methylated a-SiO$_2$ (SiOCH model) with 2.8 Si-CH$_3$ and 1.4 OH per nm², bis(acetylacetonato)dicarbonylruthenium adsorbed on a full inhibitor layer of (dimethylamino)trimethylsilane (bound by SiMe3(NMe2) + H* → SiC3H9* + C2H7N; 0.7 per nm²), 1.45 nm² cell, gas at 10 Pa by transition-state theory on rev-vdW-DF2//r2SCAN+rVV10 (remark: not checked against measurements; one patch of a glass that a learned potential made; the slab may have a lower form; with estimated vibrations) -> log10 of the equilibrium fractional coverage of the molecular (non-dissociated) precursor state at 250 °C, ignoring its reactions -7.0
free-standing (100) slab of polar orthorhombic (Pca21) ZrO$_2$ with 6 cation layers, polar axis c, with 1 HCl taken up on each face per 26 Å² cell by r2SCAN+rVV10 (remark: not checked against measurements) -> mean QTAIM charge of the cations in cation plane 1 from the surface (top and bottom averaged) 2.62 e, mean QTAIM charge of the cations in cation plane 2 from the surface (top and bottom averaged) 2.67 e, mean QTAIM charge of the cations in cation plane 3 from the surface (top and bottom averaged) 2.68 e
HfO$_2$/Ge(001) interface, Hf atom (bonded to 6 O at 1.95 to 2.63 Å; 2.8 Å into the amorphous HfO2 from the interface) in a stack by PBEsol ΔSCF on HSE06 geometries (remark: atoms' shifts narrowly missed their lab check; one small model of the interface; the frozen core made Hf's shifts 21% too large in test molecules) -> Hf 4f BE shift (reference: mean peak position inside the amorphous HfO$_2$ film) -0.22 eV, initial-state shift ΔE$_B$ of the Hf 4f level relative to its mean in the interior of the amorphous HfO$_2$ -0.18 eV, Hf 4f binding-energy shift due to final-state effects (reference: average line inside the amorphous HfO$_2$ film) -0.04 eV
elemental silicon [Fd$\bar{3}$m], ordered alloy with arsenic at a site fraction x = 1/32 on the silicon sublattice, neutral Si31As cell of symmetry I-43m, in tension along [111], other stresses relaxed by DFT-r2SCAN (remark: run without spin, though a magnetic state lies lower at the highest stress) -> minimum Si–As distance at maximum stress among atoms that are neighbors in the unstrained crystal 2.4 Å, maximum Si–As bond length at peak stress (bonds as defined in the unstrained crystal) 3.37 Å, smallest silicon–silicon separation at maximum stress between atoms that were neighbours at zero strain 2.32 Å, maximum Si-Si distance at maximum stress among pairs that are neighbors at zero strain 2.80 Å
subsurface Cl_i in RuAl(100) (Al termination), 1.4 Cl atoms/nm², most stable site 2.15 to 4.3 Å deep by rev-vdW-DF2 -> height of the chlorine atom over the uppermost atoms of the pristine surface -4.19 Å, Cl–Al nearest-neighbour distance 2.12 Å, Cl–Ru nearest-neighbour distance 2.23 Å, Bader charge on Cl -1.01 e
amorphous In-Ga-Zn oxide (In:Ga:Zn = 5:1:6), In atom (bonded to 6 O at 2.09 to 2.32 Å), defect-free, quenched sample 1 by r2SCAN with semicore states (remark: such values missed their lab check, which had only other elements; a learned potential made the glass) -> indium-115 quadrupolar coupling C_Q 205 MHz
gaseous ClF4⁻, singlet, anion of: chlorine tetrafluoride by ωB97X-D3(BJ) -> Hirshfeld partial charge on chlorine 0.35 e, Hirshfeld charge on each F atom -0.34 e
non-crystalline SiO$_2$ with 1 mol of OH per 6 mol of Si (simulation cell Si$_{36}$O$_{75}$H$_6$), one triplet O2 molecule, at one cell's bottleneck, in a ring of 7 Si and 7 O atoms, centred 2.12 Å from the nearest atom of the undisturbed glass, closest contact O to H 2.20 Å by PBE0-D3(BJ) on r2SCAN+rVV10 geometries (remark: not checked against measurements; the glass is a bond-switching model; the search can miss sites where the gas takes an electron or reacts) -> activation energy for permeation, from the gas phase to the top of the easiest path through the glass 1.26 eV, diffusion activation energy E$_D$ (maximum along the most favourable pathway through the glass, measured from the most stable site) 1.40 eV
CH$_3$CH(CH$_3$)CH$_3$ adsorbed on the Ru(10$\bar{1}$1) surface by r2SCAN+rVV10//rev-vdW-DF2 (remark: the same calculation in rev-vdW-DF2 missed its lab check) -> E$_{ads}$ (negative if bound) -0.71 eV, ΔE$_{form}$ (ref. CH$_4$(g) and H$_2$(g)) 1.44 eV
SiHF adspecies on the Si termination of Mo$_3$Si(110) by rev-vdW-DF2 (remark: some starts fell apart, so it may be short-lived) -> net adsorbate charge (Bader partitioning of the electron density) -0.24 e, ΔΦ$_{ads}$ at an area of 1.35 nm² per adsorbate 0.20 eV, highest-frequency harmonic mode of the adsorbate 1557 1/cm
amorphous multicomponent oxide with In, Ga and Zn cations in a mole ratio of 3:1:2, O atom (bonded to 3 In and 1 Zn at 1.97 to 2.35 Å), defect-free, quenched sample 5 by r2SCAN with semicore states (remark: such values missed their lab check; a learned potential made the glass) -> electric quadrupole coupling constant C_Q of the O-17 nucleus -1.30 MHz
indium monophosphide [F$\bar{4}$3m], slip by 1/6[11$\bar{2}$] on the (111) plane, in the glide set, under 3% tensile strain along the plane's normal, counting the work against that constant stress by HSE06 on r2SCAN geometries (remark: not checked against measurements) -> unstable stacking fault energy γ$_{usf}$ with relaxation only normal to the slip plane 1014 mJ/m², γ-surface energy at the full slip vector, atoms relaxed only perpendicular to the slip plane 18.1 mJ/m²
adsorbed SiI$_4$ on clean Pnma NiSi(010), with b the shortest cell edge, coverage 0.89 per nm², intact by r2SCAN+rVV10 (remark: partly dissociated, with a bond stretched by over 18%; the thin slab distorts; the surface is metastable, as it has a lower form; at best metastable, as a reacted form is lower in r2SCAN+rVV10) -> substrate deformation energy E$_{def}$,sub 0.31 eV, energy cost of distorting the adsorbate from its free geometry to its adsorbed geometry 3.18 eV, adsorbate-surface interaction energy E$_{int}$ at the adsorbed geometry -6.28 eV, nonlocal dispersion component of E$_{ads}$ -0.83 eV, change in zero-point energy upon adsorption -0.01 eV, largest harmonic wavenumber of the adsorbed species 415 1/cm
Sc-substituted wurtzite AlN (8.33% cation-site substitution), stress-free, one quasi-random Al44Sc4N48 cell by DFT-PBEsol -> lattice parameter a 3.150 Å, lattice constant c 4.993 Å
B-ditantalum pentoxide [C2/c], $\mathrm{Nb_{Ta}}$ center by DFT-r2SCAN -> Q$_{Bader}$(Nb), q = 0 2.90 e, Q$_{Bader}$(Nb), q = -1 2.70 e
(210) slab in vacuum with 5 cation layers cleaved from bulk rock-salt MgO (space group Fm-3m), bare by r2SCAN+rVV10 (remark: not checked against measurements) -> average bond length of 4-fold coordinated surface O 2.08 Å, ⟨q$_{Bader}$⟩ of surface O_4c -1.66 e, average bond length of 5-fold coordinated surface O 2.05 Å, ⟨q$_{Bader}$⟩ of surface O_5c -1.66 e